DFT results

| Crystal | Space group | System | Theory | Remark | Ideal tensile strength (first peak of the true stress) [GPa] | Engineering tensile strain at the peak stress [%] | Change in the ideal tensile strength from the pure host's [%] |
|---|---|---|---|---|---|---|---|
| titanium(III) nitride | Fm-3m, no. 225 | ordered alloy with Sc substituting for 1 of 8 Ti atoms, neutral Ti7ScN8 cell of symmetry Fm-3m, in tension along [100], other stresses relaxed | RPBE | not checked against measurements; earlier instabilities weren't tested; the pure host has one before its peak | 27.5 | 13.7 | -2.9 |